Calculated properties

Calculations on SnBr₂ (C2/m) (at a pressure of 2 GPa) with rVV10 yield an atomic volume of 30 Å³/atom.